Simulation summary

Within PBE0, Bi₂S₃ [P2₁/c, monoclinic] is found to have a calculated lowest direct bandgap of 1.825 eV. When Bi2S3 (Pnma) is measured, the smallest direct gap is 1.7 eV (electrodeposited film). Within GW (G₀W₀@r2SCAN), Pb₂SnZr₃O₉ [Cmmm, orthorhombic] is found to have a calculated lowest direct bandgap of 2.858 eV and a median photon energy of the optical transitions of 6.474 eV. Within HSE06+D3, C₇H₆N₂ [P2₁, monoclinic] (under 0.5 GPa pressure) is found to have a calculated lowest direct bandgap of 4.499 eV. Within HSE06+D3, TiBr2Cl [Amm2] (-1% biaxial strain in the (100) plane) is found to have a calculated lowest direct bandgap of 1.702 eV, an E_strain of 0.850 meV per atom and a mean biaxial stress (tension positive) of -0.191 GPa.